Calculated properties

Within r2SCAN meta-GGA, spinel CuCo₂S₄ is found to have a net magnetization of 0.00 μB/atom.
Within r2SCAN+rVV10, Pd1 S2 [P2/m, monoclinic] (NSP calculation) is found to have a volumetric mass density of 4.69 g cm⁻³ and a crystal binding energy relative to isolated atoms of 3.79 eV atom⁻¹. Experiment gives Pd1 S2 (orthorhombic, Pbca) a density of 4.71 g/cm³.
ZnB4Sb3 [Cmcm] was studied in r2SCAN+rVV10, where its net magnetization equals 0.00 μB/atom.
CoMnBO5 [P63mc] was studied in r2SCAN+U, where its volumetric mass density equals 4.55 g cm⁻³ and its E_compound − E_competing phases equals 250 meV/atom.